Compound; System; Method; Remark; Result
O absorbed interstitially just under the Si-terminated NbSi2(10-12) surface; least tightly bound of 10 adsorbed O per cell (9.8 per nm²), incorporated at its most favorable site up to 2.15 Å into the slab, with the others kept on the surface; rev-vdW-DF2; "the layer reconstructs the surface, and other reconstructions may be lower; metastable, as a structure with another adatom moved lies lower"; "height of O above the clean surface's top atoms -0.85 Å; distance from O to the nearest Si 1.64 Å; distance from O to the nearest Nb 2.13 Å; distance from O to the nearest other O of the layer 2.56 Å; Bader charge of O -1.46 e"
the transition state for diffusion of O into the stepped Rh(211) surface; the most weakly bound atom of an adsorbed layer of 9.9 O atoms/nm² (7 per cell), with the others left on the surface, between its most stable site on the surface and that up to 2.15 Å deep; rev-vdW-DF2; the saddle leads to a state with another adatom moved; "height of O above the clean surface's top atoms -1.09 Å; distance from O to the nearest Rh 1.96 Å; distance from O to the nearest other O of the layer 2.71 Å; Bader charge of O -0.83 e"
subsurface interstitial O under the Al/Ru-terminated RuAl(110) surface; 1.3 O atoms/nm², most stable site up to 2.15 Å deep; rev-vdW-DF2; -; "height of O above the clean surface's top atoms -0.87 Å; distance from O to the nearest Al 1.84 Å; distance from O to the nearest Ru 2.19 Å; Bader charge of O -1.42 e"
O adatom on the mixed Co/Si-terminated CoSi(100) surface; O coverage 10.3 atoms/nm² (8 per cell), most weakly bound adatom at its most stable site, the rest staying adsorbed; rev-vdW-DF2; metastable, as a structure with a displaced host atom lies lower; "height of O above the clean surface's top atoms 0.24 Å; distance from O to the nearest Si 1.71 Å; distance from O to the nearest Co 1.91 Å; distance from O to the nearest other O of the layer 2.50 Å; Bader charge of O -1.47 e"
the transition state for diffusion of O into the Co/Si-terminated CoSi2(110) surface; the most weakly bound atom of an adsorbed layer of 4.9 O atoms/nm² (4 per cell), with the others left on the surface, between its most stable site on the surface and that up to 2.15 Å deep; rev-vdW-DF2; -; "height of O above the clean surface's top atoms -1.14 Å; distance from O to the nearest Si 1.73 Å; distance from O to the nearest Co 1.88 Å; distance from O to the nearest other O of the layer 2.62 Å; Bader charge of O -1.58 e"
O penetration TS at NiAl(100) (Al-terminated); weakest-bound O_ads of 7 per cell (10.6 atoms nm⁻²), between its minimum-energy sites on the surface and in the first 2.15 Å below, coadsorbates staying on the surface; rev-vdW-DF2; "the layer reconstructs the surface, and other reconstructions may be lower; a whole plane shifted sideways, so it may depend on the slab's size; the saddle leads to a state with a displaced host atom"; "height of O above the clean surface's top atoms 0.41 Å; distance from O to the nearest Al 1.80 Å; distance from O to the nearest Ni 2.20 Å; distance from O to the nearest other O of the layer 2.46 Å; Bader charge of O -1.65 e"
the transition state for diffusion of O into the Pd(111) surface; the most weakly bound atom of an adsorbed layer of 10.1 O atoms/nm² (6 per cell), with the others left on the surface, between its most stable site up to 2.15 Å deep and that 2.15 to 4.3 Å deep; rev-vdW-DF2; the saddle leads to a state with another adatom moved; "height of O above the clean surface's top atoms -1.91 Å; distance from O to the nearest Pd 1.92 Å; distance from O to the nearest other O of the layer 3.85 Å; Bader charge of O -0.70 e"
O absorbed interstitially just beneath the TiSi(210) surface with Si/Ti termination; axes b < c < a, the most weakly bound atom of an adsorbed layer of 10.3 O atoms/nm² (10 per cell), with the others left on the surface, most stable site up to 2.15 Å deep; rev-vdW-DF2; -; "height of O above the clean surface's top atoms -0.64 Å; distance from O to the nearest Si 1.71 Å; distance from O to the nearest Ti 2.01 Å; distance from O to the nearest other O of the layer 2.45 Å; Bader charge of O -1.46 e"
transition state for O diffusion into Al/Rh-terminated RhAl(110); 1.3 × 10¹⁴ O atoms/cm², between the preferred adsorption site and the preferred site up to 2.15 Å below the surface; rev-vdW-DF2; -; "height of O above the clean surface's top atoms -1.33 Å; distance from O to the nearest Al 1.84 Å; distance from O to the nearest Rh 2.06 Å; Bader charge of O -1.44 e"